DFT results

At the DFT-PBEsol level, WC-type ZrTe shows a D_calc of 7.80 g/cm³, an energy relative to the most stable decomposition products of -49 meV atom⁻¹ and a DOS at EF of 0.11 per eV per atom.
At the DFT-r2SCAN level, ordered Mg0.2Hg0.8Te (I-4m2, no. 119) shows a D_calc of 6.92 g/cm³, an energy relative to the most stable decomposition products of 6 meV atom⁻¹ and an energy of cohesion of 1.86 eV per atom.